DFT results

With DFT (PBEsol), we obtain for Cu2Nb (space group P6_422) (external pressure of 4.5 GPa) a mean density of states in a window of roughly ±0.2 eV centred on EF of 0.654 states/eV per atom.
Calculations on Ni2Pd2GeSi3 (space group Pm) with MACE-MPA-0 (machine-learned potential) yield a min. optical phonon freq. at Γ (imag. as negative) of 93.99 cm⁻¹.
Calculations on Ge4S2SeTe (space group Pm) (-1% biaxial strain in the (001) plane) with rev-vdW-DF2 (remark: doubtful) yield an E_strained − E_unstrained of 1.674 meV per atom.
Calculations on NbTaK6Se16 (space group C2) (+2% (001) biaxial strain) with DFT (PBE) yield an E_strained − E_unstrained of 1.384 meV per atom and an average in-plane stress (σxx + σyy)/2 (tensile > 0) of 0.363 GPa.
With DFT (PBE), we obtain for C2Si (space group P3m1) (-3.6% (0001) biaxial strain, out-of-plane dimension fixed) a min. optical phonon freq. at Γ (imag. as negative) of 223.8 cm⁻¹, a mean high-frequency relative permittivity of 6.964, a long-wavelength index of refraction (isotropic average) of 2.639 and a double refraction (ne − no) of 0.025.
With PET-MAD-S 1.6 (machine-learned potential), we obtain for TiNa2Cl6 (space group Fm-3m) (remark: without LO-TO splitting) a highest-frequency Γ mode without LO–TO splitting of 344 cm⁻¹.
Calculations on GeSi2 (space group Imm2) (+1.6% (001) biaxial strain) with Tersoff (force field) (remark: without LO-TO splitting) yield a highest-frequency Γ mode without LO–TO splitting of 501 cm⁻¹.
Calculations on Nb5TaC6 (space group P-6) with DFT (PBE) yield a mean density of states in a window of roughly ±0.4 eV centred on EF of 0.540 states/eV per atom.